AgCoZn₂ (P4/mmm), ε_biax = +1% in the (001) plane, all other strains zero by WC (remark: doubtful) → average DOS within approximately ±0.2 eV of the Fermi level 0.512 states/eV per atom
CdCuO₄Pb₂ (P4mm), at 1 gigapascals by LAK (remark: doubtful) → average DOS within approximately ±0.2 eV of the Fermi level 0.172 states/eV per atom
PbAl2 (Immm) by PBE → average DOS within approximately ±0.2 eV of the Fermi level 0.482 states/eV per atom, average Fermi velocity 12.07 10⁵ m/s
As₂Nb₃P₂Ta (Pmm2), -1.2% strain applied along the [001] axis by PBEsol → average DOS within approximately ±0.2 eV of the Fermi level 0.165 states/eV per atom, total energy per atom referenced to zero strain 1.548 meV per atom, uniaxial stress σ (positive in tension) -2.397 GPa
Nb₂PdTe₆, two-dimensional structure by r2SCAN+rVV10 → average DOS within approximately ±0.2 eV of the Fermi level 0.268 states/eV per atom
neodymium monoselenide (NdSe) (Fm3̄m), lattice fixed to that of NdTe by AM05+SOC → average DOS within approximately ±0.2 eV of the Fermi level 4.844 states/eV per atom, average Fermi velocity 0.430 10⁵ m/s, maximum spin magnetic moment on a single atom 3.531 Bohr magnetons [observed: unstrained NdSe (cubic, Fm-3m): ordered moment = 1.57 μB (for Nd, 4.2 K)]
BiGaNi₂ (Pmc2₁), +1.2% strain applied along the [001] axis by PBEsol → average DOS within approximately ±0.2 eV of the Fermi level 0.352 states/eV per atom, total energy per atom referenced to zero strain 0.302 meV per atom, uniaxial stress σ (positive in tension) 0.457 GPa
N₃Nb₅V (Cm) by LDA → average DOS within approximately ±0.2 eV of the Fermi level 0.457 states/eV per atom
Cr₂MoN₄W (Pmm2) by WC → average DOS within approximately ±0.2 eV of the Fermi level 0.645 states/eV per atom, near-E_F spin polarization 11.22 %, maximum spin magnetic moment on a single atom 0.845 Bohr magnetons
Al₅Cu₂IrNi₂ (Cm), (001) in-plane biaxial strain of +1% by PBE → average DOS within approximately ±0.2 eV of the Fermi level 0.368 states/eV per atom, total energy per atom referenced to zero strain 2.222 meV per atom, direction-averaged in-plane stress σ_ip (positive for tension) 2.571 GPa
AuBi₂ (Fm3̄m) by PBE → average DOS within approximately ±0.2 eV of the Fermi level 0.275 states/eV per atom, average Fermi velocity 12.46 10⁵ m/s, Hill-averaged shear modulus G_H 6.51 GPa, Hill-averaged Young's modulus 18.89 GPa, elastic tensor component C11 85.96 GPa, elastic tensor component C12 53.89 GPa
AlHf (P6̄m2) by PBEsol → average DOS within approximately ±0.2 eV of the Fermi level 1.060 states/eV per atom, average Fermi velocity 3.814 10⁵ m/s
copper indium ditelluride (CuInTe₂) (R3̄m) by PBE+D3 → average DOS within approximately ±0.2 eV of the Fermi level 0.594 states/eV per atom, average Fermi velocity 6.647 10⁵ m/s
δ-WN (P-6m2) by PBEsol → average DOS within approximately ±0.2 eV of the Fermi level 0.501 states/eV per atom, Hill-averaged shear modulus G_H 183.7 GPa, Hill-averaged Young's modulus 478.9 GPa, elastic tensor component C11 693.9 GPa, elastic tensor component C12 204.6 GPa, elastic tensor component C13 280.6 GPa [observed: WN (phase not stated): Young's modulus = 390 GPa (single crystal)]
beryllium (Be) (P6₃/mmc) by PBE (remark: doubtful) → average DOS within approximately ±0.2 eV of the Fermi level 0.060 states/eV per atom
GeIr₃Pd₃Si₂ (P6̄) by r2SCAN+rVV10 → average DOS within approximately ±0.2 eV of the Fermi level 0.621 states/eV per atom
HfS₂Te₂W (P3m1) by rev-vdW-DF2 → average DOS within approximately ±0.2 eV of the Fermi level 0.425 states/eV per atom
CGeSiSn (P3m1), uniaxially strained by -2.4% along [112̄0], zero transverse strain by PBE → average DOS within approximately ±0.2 eV of the Fermi level 0.077 states/eV per atom, total energy per atom referenced to zero strain 6.548 meV per atom, uniaxial stress σ (positive in tension) -4.468 GPa
Al₄LaY (F4̄3m) by LDA → average DOS within approximately ±0.2 eV of the Fermi level 0.669 states/eV per atom
Fe₂NiPt (Cmmm), ε_biax = -3% in the (010) plane, all other strains zero by PBE → average DOS within approximately ±0.2 eV of the Fermi level 0.632 states/eV per atom, near-E_F spin polarization -24.20 %, maximum spin magnetic moment on a single atom 2.630 Bohr magnetons
AuCuPd₄Sn₂ (Amm2) by WC → average DOS within approximately ±0.2 eV of the Fermi level 0.408 states/eV per atom
CSiTi₂ (Pmmn), at 3 gigapascals by WC → average DOS within approximately ±0.2 eV of the Fermi level 0.374 states/eV per atom
Al (I41/amd) by LDA → average DOS within approximately ±0.2 eV of the Fermi level 0.484 states/eV per atom, average Fermi velocity 14.19 10⁵ m/s
WMoN2 (P-3m1) by PBEsol → average DOS within approximately ±0.2 eV of the Fermi level 0.447 states/eV per atom, average Fermi velocity 7.321 10⁵ m/s
Li2PdCd (Fm-3m), on the lattice of Li2PdAg by r2SCAN → average DOS within approximately ±0.2 eV of the Fermi level 0.300 states/eV per atom
Pt2Ge (P63/mmc), on the lattice of Co2Ge by PBEsol → average DOS within approximately ±0.2 eV of the Fermi level 0.409 states/eV per atom
Hf₄N₅Nb (I4/mmm) by PBEsol → average DOS within approximately ±0.2 eV of the Fermi level 0.286 states/eV per atom
Ba₂CdHgO₄ (P4/mmm), lattice fixed to that of Ba₂HgZnO₄ by optB88-vdW → average DOS within approximately ±0.2 eV of the Fermi level 0.246 states/eV per atom
Hg₃Zn (Pm3̄m) by PBE+SOC → average DOS within approximately ±0.2 eV of the Fermi level 0.330 states/eV per atom, average Fermi velocity 11.81 10⁵ m/s
FeB-type TiSi (Pnma), +1% uniaxial strain along [010] by LDA → average DOS within approximately ±0.2 eV of the Fermi level 0.283 states/eV per atom, total energy per atom referenced to zero strain 0.917 meV per atom, uniaxial stress σ (positive in tension) 2.278 GPa
MnSb₂Si (P3m1), (0001) in-plane biaxial strain of +3% by PBE → average DOS within approximately ±0.2 eV of the Fermi level 0.492 states/eV per atom, average Fermi velocity 4.181 10⁵ m/s, near-E_F spin polarization -32.70 %, maximum spin magnetic moment on a single atom 3.385 Bohr magnetons
rock-salt scandium(III) nitride (Fm3̄m), at 15 gigapascals by PBEsol → average DOS within approximately ±0.2 eV of the Fermi level 0.037 states/eV per atom